r2SCAN meta-GGA gives F solute at the hcp Ru Σ7 (0001) twist grain boundary (energetically preferred interstitial position, 1.33 nm² of boundary area per solute atom) (remark: this method missed its lab check) a segregation energy relative to a substitutional site in bulk Ru (negative = favorable segregation) of -0.64 eV. r2SCAN meta-GGA gives Mg segregated to the coincidence interface between Ru(0001) and N-terminated wurtzite AlN(000-1) (A = 0.76 nm² per solute, coincidence lattice of 4:3 surface meshes, azimuthal rotation 30°, AlN strained by 0.5% and 0.5%) (remark: not checked against measurements; an idealized interface, with no sites tried inside the AlN) an E_seg,min (from a bulk Ru substitutional site, negative if bound) of -1.82 eV. DFT (PBEsol) predicts that tin at the coincidence-lattice interface between Ru(0001) and the O-terminated (0001) face of α-quartz SiO2 (A = 0.82 nm² per solute, coincidence lattice of 13:4 surface meshes, azimuthal rotation 13.9°, SiO2 strained by -0.9% and -0.9%) (remark: not checked against measurements; an idealized interface, with no sites tried inside the SiO2) has an E_seg,min (from a bulk Ru substitutional site, negative if bound) of -1.52 eV.